Calculated properties

hexagonal Fe$_3$U$_2$Si (P6$_3$/mmc) by r2SCAN meta-GGA => magnetic moment 0.25 μB per atom
rhombohedral USrBa$_2$O$_6$ (R-3) by r2SCAN meta-GGA => magnetic moment 0.00 μB per atom
orthorhombic ZrSeBr (Pmmn) by rev-vdW-DF2 => magnetic moment 0.00 μB per atom
orthorhombic TiSiO$_4$ (Cmmm) by r2SCAN meta-GGA => magnetic moment 0.00 μB per atom
La5Pb3C (P63/mcm) by r2SCAN meta-GGA (remark: the magnetic order is undecided) => magnetic moment 0.12 μB per atom
Hf4AlC2 (P63/mmc) by r2SCAN+rVV10 => magnetic moment 0.00 μB per atom
cubic Y$_4$Si$_3$ (I-43d) by r2SCAN meta-GGA => magnetic moment 0.00 μB per atom
monoclinic ordered MgSiSb$_{0.5}$P$_{1.5}$ (C2) by r2SCAN meta-GGA => magnetic moment 0.00 μB per atom
Ba4SrBi3O12 (Im-3m) by r2SCAN meta-GGA => magnetic moment 0.00 μB per atom
hexagonal GaZn$_2$Pt (P6$_3$/mmc) by r2SCAN meta-GGA => magnetic moment 0.00 μB per atom
Cu3VSe4 (P-43m) by r2SCAN+rVV10 => magnetic moment 0.00 μB per atom
matsubaraite (Ti$_5$Sr$_4$Si$_4$O$_{22}$) (C2/m) by r2SCANh => magnetic moment 0.00 μB per atom
monoclinic K$_3$TbP$_2$O$_8$ (P2$_1$/m) by r2SCAN meta-GGA (remark: 4f moments left out) => magnetic moment 0.00 μB per atom
rhombohedral Sc$_4$S$_3$ (R-3m) by r2SCAN meta-GGA => magnetic moment 0.00 μB per atom
monoclinic LaMg$_4$O$_{10}$B$_3$ (Cm) by r2SCAN meta-GGA => magnetic moment 0.00 μB per atom
CaNb2Ru3 (P4/mmm) by r2SCAN meta-GGA => magnetic moment 0.00 μB per atom
monoclinic ordered Sr$_{0.75}$Ca$_{0.25}$TiO$_3$ (C2) by HSE06 hybrid DFT => magnetic moment 0.00 μB per atom
Bi2W2O9 (Pbcn) by r2SCAN+rVV10 => magnetic moment 0.00 μB per atom
monoclinic Al$_2$Sr$_3$P$_4$ (C2/c) by r2SCAN meta-GGA => magnetic moment 0.00 μB per atom
tetragonal Zr$_4$LaN$_5$ (I4/m) by r2SCAN meta-GGA => magnetic moment 0.00 μB per atom
rhombohedral ordered SrSe$_{0.5}$S$_{0.5}$ (R-3m) by r2SCAN+rVV10 => magnetic moment 0.00 μB per atom
orthorhombic ScYO$_3$ (Pnma) by r2SCAN meta-GGA => magnetic moment 0.00 μB per atom
HfZrN2 (P63/mmc) by r2SCAN meta-GGA => magnetic moment 0.00 μB per atom
orthorhombic Ce$_4$C$_2$Cl$_5$ (Immm) by r2SCAN meta-GGA (remark: the magnetic order is undecided) => magnetic moment 0.03 μB per atom